DFT results

| crystal | case | functional | remark | result |
|---|---|---|---|---|
| a (001) superlattice of anatase TiO2 and HfO2 | 5 and 1 cation planes in turn, stress-free, space group C2, the ideal anatase cell's axes a ≤ b, single domain at 0 K and fixed strain | r²SCAN+rVV10 with PBEsol's Born charges and ε∞ | this method missed its lab check; functionals disagree on whether it's polar | mean static dielectric constant ε0 124; out-of-plane static relative permittivity 23.6; static dielectric constant along a 174; εb(0) 174; c-axis static dielectric constant 23.6 |
| tetragonal (P42/nmc) ZrO2 co-doped with 3.12 at.% Ba and 3.12 at.% Mo (cation basis) | zero pressure, one Zr30BaMoO64 SQS | DFT-HSE06 | the same calculation in r2SCAN+rVV10 missed its lab check | direction-averaged clamped-strain static permittivity 45.6; smallest principal component of the clamped static dielectric tensor 20.9; middle eigenvalue of the static dielectric tensor at fixed strain 55.1; largest eigenvalue of the static dielectric tensor at fixed strain 60.8 |
| monoclinic (P21/c) HfO2 with Se on 1.56% of the anion sites | supercell of Hf32O63Se, σij = 0 for all components | DFT-r2SCAN | - | direction-averaged clamped-strain static permittivity 18.6; smallest principal component of the clamped static dielectric tensor 15.3; middle eigenvalue of the static dielectric tensor at fixed strain 19.2; largest eigenvalue of the static dielectric tensor at fixed strain 21.2 |
| Sr,W-codoped polar orthorhombic HfO2 (Pca2₁) with 3.12% Sr and 3.12% W on the cation sites | zero pressure, one Hf30SrWO64 SQS | r²SCAN+rVV10 | - | direction-averaged clamped-strain static permittivity 22.1; static dielectric tensor component ε11 at fixed strain, with 1 along the long axis a 19.7; clamped static relative permittivity along b 24.0; polar-axis (c) static dielectric constant, strain-clamped 22.7 |
| tetragonal (P42/nmc) HfO2 co-doped with 6.25 at.% Y and 6.25 at.% P (cation basis) | zero pressure, one Hf28Y2P2O64 SQS | DFT-HSE06 | the same calculation in r2SCAN+rVV10 missed its lab check; the tetragonal cell is distorted, and is tetragonal only on average | direction-averaged clamped-strain static permittivity 29.5; smallest principal component of the clamped static dielectric tensor 22.4; middle eigenvalue of the static dielectric tensor at fixed strain 31.6; largest eigenvalue of the static dielectric tensor at fixed strain 34.7 |
| Si,Ti-codoped polar orthorhombic ZrO2 (Pca2₁) with 3.12% Si and 3.12% Ti on the cation sites | zero pressure, one Zr30SiTiO64 SQS | r²SCAN+rVV10 | the polar phase is strongly distorted; linear only in small fields | direction-averaged clamped-strain static permittivity 43.2; static dielectric tensor component ε11 at fixed strain, with 1 along the long axis a 20.1; clamped static relative permittivity along b 35.0; polar-axis (c) static dielectric constant, strain-clamped 74.6 |
| polar orthorhombic (Pca21) Hf0.75Zr0.25O2 with Sc on 12.5% of the cation sites and compensating vacancies on 3.12% of the O sites | stress-free, one quasi-random Hf21Zr7Sc4O62 cell | DFT-HSE06 | - | direction-averaged clamped-strain static permittivity 24.3; static dielectric tensor component ε11 at fixed strain, with 1 along the long axis a 19.1; clamped static relative permittivity along b 23.5; polar-axis (c) static dielectric constant, strain-clamped 30.3 |
| polar Pca2₁ phase of HfO2 with 3.12 cat.% Y and H on 1.56% of anion sites | zero pressure, one Hf31YO63H SQS | DFT-PBEsol | - | direction-averaged clamped-strain static permittivity 22.2; static dielectric tensor component ε11 at fixed strain, with 1 along the long axis a 19.7; clamped static relative permittivity along b 24.3; polar-axis (c) static dielectric constant, strain-clamped 22.5 |
| Al/H co-substituted tetragonal ZrO2 of space group P42/nmc, with Al on 3.12% of cation sites and H on 1.56% of anion sites | zero pressure, one Zr31AlO63H SQS | r²SCAN+rVV10 | this method missed its lab check | direction-averaged clamped-strain static permittivity 44.5; smallest principal component of the clamped static dielectric tensor 18.7; middle eigenvalue of the static dielectric tensor at fixed strain 56.3; largest eigenvalue of the static dielectric tensor at fixed strain 58.6 |
| polar orthorhombic (Pca21) ZrO2 with Ho on 12.5% of the cation sites and compensating vacancies on 3.12% of the O sites | zero pressure, one Zr28Ho4O62 SQS | DFT-r2SCAN | a more distorted form of the stress-free polar phase is lower | direction-averaged clamped-strain static permittivity 25.9; static dielectric tensor component ε11 at fixed strain, with 1 along the long axis a 21.1; clamped static relative permittivity along b 26.1; polar-axis (c) static dielectric constant, strain-clamped 30.6 |
| anatase-structured TiO2–SnO2 ordered as a (100) superlattice | 2 and 1 cation planes in turn, stress-free, space group Imma, the ideal anatase cell's axes, single domain at 0 K and fixed strain | DFT (LDA) | the same calculation in r2SCAN+rVV10 missed its lab check | mean static dielectric constant ε0 34.0; out-of-plane static relative permittivity 33.7; static dielectric constant along a 33.7; εb(0) 48.6; c-axis static dielectric constant 19.6 |
| La,Y-codoped m-Hf0.5Zr0.5O2 (P21/c), 6.25% La and 6.25% Y per cation site, compensating V_O on 3.12% of O sites | zero pressure, one Hf14Zr14La2Y2O62 SQS | DFT (LDA) | - | direction-averaged clamped-strain static permittivity 19.3; smallest principal component of the clamped static dielectric tensor 16.6; middle eigenvalue of the static dielectric tensor at fixed strain 20.2; largest eigenvalue of the static dielectric tensor at fixed strain 21.1 |
| tetragonal polymorph of ZrO2 (P42/nmc) with 12.5% of its cations replaced by Ce so that one cation plane normal to the polar phase's a axis is filled before the adjacent one is started | supercell of Zr28Ce4O64, σij = 0 for all components | r²SCAN+rVV10 | this method missed its lab check | direction-averaged clamped-strain static permittivity 49.9; smallest principal component of the clamped static dielectric tensor 20.2; middle eigenvalue of the static dielectric tensor at fixed strain 64.1; largest eigenvalue of the static dielectric tensor at fixed strain 65.5 |
| perovskite superlattice with SrTiO3 and SrHfO3 layered parallel to the (110) plane | 1/3 cation-plane period, relaxed to zero stress, P21 symmetry, pseudocubic axes a ≤ b, monodomain at 0 K with the strain fixed | DFT (LDA) | not checked against measurements; the cell is polar, so this may be a frozen ferroelectric's response; omits the quantum motion that keeps real SrTiO3 non-polar | mean static dielectric constant ε0 32.6; out-of-plane static relative permittivity 37.1; static dielectric constant along a 34.9; εb(0) 35.4; c-axis static dielectric constant 27.7 |
| perovskite superlattice with BaTiO3 and BaZrO3 layered parallel to the (001) plane | 3 and 1 cation planes in turn, stress-free, space group Pmc21, pseudocubic axes a ≤ b, single domain at 0 K and fixed strain | DFT (LDA) | the same calculation in r2SCAN+rVV10 missed its lab check; the cell is polar, so this may be a frozen ferroelectric's response | mean static dielectric constant ε0 55.9; out-of-plane static relative permittivity 97.2; static dielectric constant along a 35.3; εb(0) 35.3; c-axis static dielectric constant 97.2 |
| monoclinic (P21/c) Hf0.5Zr0.5O2 with Ba on 6.25% of the cation sites and compensating vacancies on 3.12% of the O sites | clamped to the polar phase's (111) plane at 0% biaxial strain, in its own lowest orientation, one quasi-random Hf15Zr15Ba2O62 cell | DFT-r2SCAN | not checked against measurements; the monoclinic phase is strongly distorted | direction-averaged clamped-strain static permittivity 22.9; strain-clamped static permittivity along the film normal, long axis at ~55° and twofold axis at ~55° to the normal, normal within its acute angle 20.9; tr(ε∞)/3 4.62; smallest principal component of the clamped static dielectric tensor 17.8; middle eigenvalue of the static dielectric tensor at fixed strain 22.6; largest eigenvalue of the static dielectric tensor at fixed strain 28.3 |